With r2SCAN+U, we obtain for BaMnGaF7 (C2/c, monoclinic) a 4p orbital population per Ga atom (occupied states) of 0.6, a Ga 4p-band center vs. VBM (occupied states) of -5.78 eV, a 2p orbital population per F atom (occupied states) of 5.7 and a F 2p-band center vs. VBM (occupied states) of -4.28 eV.

Calculations on TaCo3Ga2 (P4/mmm) with DFT-r2SCAN yield a theoretical E_gap with SO coupling of 0.00 eV.

Calculations on Y3Zn4Sn4 (Immm) with DFT-r2SCAN yield a Re εr at 633 nm wavelength of 2.6 and an ε″(633 nm) of 22.

With DFT-r2SCAN, we obtain for CuTi4N3 (P63/mmc, hexagonal) a volume of 11 Å³ per atom.

With DFT-r2SCAN, we obtain for Hf3CoAl3Ge2 (P-62m) an EFG tensor eigenvalue Vzz for Hf of -9.18 ×10²¹ V/m², a Hf quadrupolar asymmetry parameter ηQ of 0.12, a Hf quadrupolar coupling constant CQ (absolute value) of 748 MHz, a highest Hf NQR frequency of 160 MHz, an EFG tensor eigenvalue Vzz for Co of -0.68 ×10²¹ V/m² and a Co quadrupolar asymmetry parameter ηQ of 0.00.

With DFT-r2SCAN, we obtain for Sc8Ge3Te4S (R-3m, rhombohedral) a mean ε2 over 800–2500 nm (interband only, no Drude term) of 7.6.

With DFT-r2SCAN, we obtain for Mg3GaAl (Immm, orthorhombic) a theoretical bandgap of 0.0 eV.

With DFT-r2SCAN, we obtain for Sr2BiTaO6 (C2/m) a compression modulus of 139 GPa.